With DFT (r2SCAN), we obtain for a Ga atom (with a share of the trapped electrons; neighbours O at 1.83, 1.99 and 1.99 Å; nearest metal Zn at 2.52 Å; 3.05 Å from the defect) at interstitial H (charge -1; as a hydroxyl; nearest metals Zn at 2.3 Å, Zn at 2.5 Å, Zn at 2.6 Å, Zn at 2.6 Å and Ga at 2.8 Å) in amorphous gallium-zinc oxide (1:1 Ga:Zn) (remark: a learned potential made the glass; metals trap two of the electrons) a n_s(defect) − n_s(no defect) within the same atom's sphere of 0.13.

Calculations on a Zn atom (with a share of the trapped electrons; neighbours O at 2.01, 2.09, 2.30 and 2.31 Å; nearest metal Ga at 2.40 Å; 1.72 Å from the defect) at an O vacancy holding one H (charge -1; as H on metal; the missing O was bonded to 1 In, 1 Ga and 1 Zn; nearest metals Ga at 1.7 Å, Zn at 1.7 Å, In at 2.4 Å, Ga at 2.6 Å and In at 2.9 Å) in InGaZnO4 in the amorphous phase with DFT (r2SCAN) (remark: a learned potential made the glass; it may ionize in a larger cell; metals trap two of the electrons, and in HSE06 such forms are almost never as stable as charge +1) yield a n_s(defect) − n_s(no defect) within the same atom's sphere of 0.08.

With DFT (r2SCAN), we obtain for an In atom (with a share of the trapped electrons; neighbours O at 2.12, 2.19, 2.32 and 2.59 Å; nearest metal Ga at 2.76 Å; 2.91 Å from the defect) at interstitial H (charge -1; as a hydroxyl; nearest metals In at 2.6 Å, In at 2.7 Å, In at 2.7 Å, In at 2.8 Å and In at 2.9 Å) in a-InGaZnO (In:Ga:Zn = 2:3:1) (remark: a learned potential made the glass; it may ionize in a larger cell; metals trap two of the electrons, and in HSE06 such forms are almost never as stable as charge +1; includes a lasting rearrangement of the glass) a n_s(defect) − n_s(no defect) within the same atom's sphere of 0.25.

Calculations on an In atom (with a share of the trapped electrons; neighbours O at 2.16, 2.21, 2.24 and 2.25 Å; nearest metal Zn at 2.88 Å; 3.12 Å from the defect) at interstitial H (charge -1; as a hydroxyl; nearest metals Zn at 2.4 Å, Zn at 2.4 Å, In at 2.6 Å, In at 2.7 Å and Zn at 2.7 Å) in amorphous indium-zinc oxide (1:2 In:Zn) with DFT (r2SCAN) (remark: a learned potential made the glass; it may ionize in a larger cell; metals trap two of the electrons, and in HSE06 such forms are almost never as stable as charge +1; includes a lasting rearrangement of the glass) yield a n_s(defect) − n_s(no defect) within the same atom's sphere of 0.15.

With DFT (r2SCAN), we obtain for a Zn atom (with a share of the trapped electrons; neighbours O at 1.93, 2.05 and 2.25 Å; nearest metal Zn at 2.44 Å; 1.53 Å from the defect) at an O vacancy (charge 0; the missing O was bonded to 1 In and 3 Zn; nearest metals Zn at 1.5 Å, Zn at 2.0 Å, Zn at 2.4 Å, In at 2.5 Å and Zn at 3.1 Å) in amorphous In-Zn oxide (In:Zn = 1:5) (remark: a learned potential made the glass) a n_s(defect) − n_s(no defect) within the same atom's sphere of 0.09.

With DFT (r2SCAN), we obtain for a Zn atom (with a share of the trapped electrons; neighbours O at 1.94, 2.08 and 2.15 Å; nearest metal Zn at 2.46 Å; 4.96 Å from the defect) at interstitial H (charge -1; as a hydroxyl; nearest metals Zn at 2.4 Å, Zn at 2.4 Å, Zn at 2.7 Å, Zn at 2.9 Å and Ga at 3.3 Å) in amorphous gallium-zinc oxide (1:2 Ga:Zn) (remark: a learned potential made the glass; metals trap two of the electrons, and in HSE06 such forms are almost never as stable as charge +1; includes a lasting rearrangement of the glass) a n_s(defect) − n_s(no defect) within the same atom's sphere of 0.07.

Calculations on a Ga atom (with a share of the trapped electrons; neighbours O at 1.96, 1.98 and 2.01 Å; H at 1.76 Å; nearest metal Ga at 2.43 Å; 1.36 Å from the defect) at an O vacancy holding one H (charge -1; as H on metal; the missing O was bonded to 2 Ga and 1 Zn; nearest metals Ga at 1.4 Å, Ga at 2.1 Å, Zn at 2.6 Å, Ga at 2.9 Å and Ga at 3.1 Å) in a-InGaZnO (In:Ga:Zn = 1:2:1) with DFT (r2SCAN) (remark: a learned potential made the glass; it may ionize in a larger cell; metals trap two of the electrons, and in HSE06 such forms are almost never as stable as charge +1) yield a n_s(defect) − n_s(no defect) within the same atom's sphere of 0.11.

Calculations on a Ga atom (with a share of the trapped electrons; neighbours O at 1.91, 1.96 and 1.99 Å; nearest metal Zn at 2.46 Å; 1.59 Å from the defect) at an O vacancy (charge 0; the missing O was bonded to 2 Ga and 1 Zn; nearest metals Ga at 1.6 Å, Zn at 1.8 Å, Ga at 2.3 Å, Ga at 2.5 Å and Zn at 3.4 Å) in amorphous gallium-zinc oxide (2:1 Ga:Zn) with DFT (r2SCAN) (remark: a learned potential made the glass) yield a n_s(defect) − n_s(no defect) within the same atom's sphere of 0.17.

With DFT (r2SCAN), we obtain for a Zn atom (with a share of the trapped electrons; neighbours O at 1.97, 2.12 and 2.18 Å; nearest metal Zn at 2.46 Å; 1.78 Å from the defect) at an O vacancy holding one H (charge -1; as H on metal; the missing O was bonded to 4 Zn; nearest metals Zn at 1.6 Å, Zn at 1.8 Å, Zn at 2.1 Å, Zn at 2.3 Å and Zn at 3.1 Å) in amorphous Ga-Zn oxide (Ga:Zn = 1:5) (remark: a learned potential made the glass; it may ionize in a larger cell; metals trap two of the electrons, and in HSE06 such forms are almost never as stable as charge +1) a n_s(defect) − n_s(no defect) within the same atom's sphere of 0.11.

With DFT (r2SCAN), we obtain for an In atom (with a share of the trapped electrons; neighbours O at 2.06, 2.18 and 2.19 Å; nearest metal In at 2.74 Å; 4.54 Å from the defect) at interstitial H (charge -1; as a hydroxyl; nearest metals Zn at 2.4 Å, Zn at 2.5 Å, Ga at 2.5 Å, In at 2.8 Å and Ga at 3.0 Å) in amorphous In-Ga-Zn oxide (In:Ga:Zn = 2:1:3) (remark: a learned potential made the glass; metals trap two of the electrons, and in HSE06 such forms are almost never as stable as charge +1; includes a lasting rearrangement of the glass) a n_s(defect) − n_s(no defect) within the same atom's sphere of 0.12.

Calculations on an In atom (with a share of the trapped electrons; neighbours O at 2.04, 2.17, 2.27, 2.39 and 2.56 Å; nearest metal Ga at 2.90 Å; 1.94 Å from the defect) at an O vacancy (charge 0; the missing O was bonded to 3 In and 1 Ga; nearest metals Ga at 1.7 Å, In at 1.9 Å, In at 2.4 Å, In at 2.9 Å and In at 3.5 Å) in amorphous In-Ga-Zn oxide (In:Ga:Zn = 10:1:1) with DFT (r2SCAN) (remark: a learned potential made the glass) yield a n_s(defect) − n_s(no defect) within the same atom's sphere of 0.06.

Calculations on a Ga atom (with a share of the trapped electrons; neighbours O at 1.91, 1.92 and 1.96 Å; nearest metal Zn at 2.49 Å; 1.54 Å from the defect) at an O vacancy with one H 2.9 Å away (charge -1; as H on metal; the missing O was bonded to 1 Ga and 2 Zn; the metals nearest to the vacant site are Ga at 1.5 Å, Zn at 1.7 Å, Zn at 1.8 Å, Zn at 2.7 Å and Ga at 3.3 Å) in a-InGaZnO (In:Ga:Zn = 1:3:6) with DFT (r2SCAN) (remark: a learned potential made the glass; metals trap two of the electrons, and in HSE06 such forms are almost never as stable as charge +1) yield a n_s(defect) − n_s(no defect) within the same atom's sphere of 0.11.